Co3Pt2 (Fdd2) by r²SCAN + spin-orbit coupling → orbital moments (spins along a, Pt) 0.109 μB, orbital moments (spins along b, Pt) 0.106 μB